{"compound": "pristine TiN (100) facet", "system": "surface Ti atom (bonded to 5 N, and to Cl of the adsorbate; 0.1 Å above the adsorbate-free surface's top heavy atom) beside the adsorbed product of the step BCl3 → BCl2* + Cl*, adsorbed at an areal density of 0.86/nm²", "method": "r²SCAN ΔSCF on r²SCAN+rVV10 geometries", "remark": "its lab check passed, but had no case like this; the product may have lower forms", "ΔEB(Ti 2p3/2) relative to the substrate line [eV]": 0.54, "ΔBE_initial(Ti 2p3/2) vs. substrate peak [eV]": 0.61, "Ti 2p3/2 final-state shift vs. the substrate line [eV]": -0.07}
{"compound": "anatase TiO₂(001) hydroxylated to 4.7 terminal OH groups/nm²", "system": "surface Ti atom (bonded to 4 O, and to O of the adsorbate; 1.5 Å below the adsorbate-free surface's top heavy atom) beside the adsorbed product of the step OH* + EtOH → OEt* + H2O, adsorbed at an areal density of 0.78/nm²", "method": "HSE06 ΔSCF on r²SCAN+rVV10 geometries", "remark": "the real surface's full reconstruction is left out; the product may have lower forms; less sure for a transition metal in a compound", "ΔEB(Ti 2p3/2) relative to the substrate line [eV]": -0.43}
{"compound": "TiSi₂(001) (Strukturbericht C54, clean surface)", "system": "surface Ti atom (bonded to 8 Si, and to Br of the adsorbate; 0.1 Å above the adsorbate-free surface's top heavy atom; one of 2 alike) beside reacted SiBr4 (split into Br2Si (on Si and Ti) and 2 × Br (on Ti)), adsorbed at an areal density of 0.64/nm²", "method": "PBEsol ΔSCF on r²SCAN+rVV10 geometries", "remark": "its lab check passed, but had no case like this; the thin slab distorts; the surface is metastable, as it has a lower form; other products may be lower", "ΔEB(Ti 2p3/2) relative to the substrate line [eV]": 0.72}
{"compound": "bare Pnma-NiSi(010) (shortest cell edge along b)", "system": "Ti atom (bonded to 4 O, and to 2 Ni of the surface) of intact adsorbed Ti(OMe)4, adsorbed at an areal density of 0.89/nm²", "method": "r²SCAN ΔSCF on r²SCAN+rVV10 geometries", "remark": "not checked against measurements; the thin slab distorts; the surface is metastable, as it has a lower form; partly dissociated, with a bond stretched by over 18%; less sure for a transition metal in a compound", "core-level Ti 2p3/2 binding-energy shift (relative to Ti bonded to 4 O in gaseous Ti(OMe)4, after adding the adsorbate-free surface's work function) [eV]": -2.46, "initial-state part of the Ti 2p3/2 shift (relative to Ti bonded to 4 O in gaseous Ti(OMe)4, after adding the adsorbate-free surface's work function) [eV]": 1.53, "final-state (screening) part of the Ti 2p3/2 shift (relative to Ti bonded to 4 O in gaseous Ti(OMe)4, after adding the adsorbate-free surface's work function) [eV]": -3.99}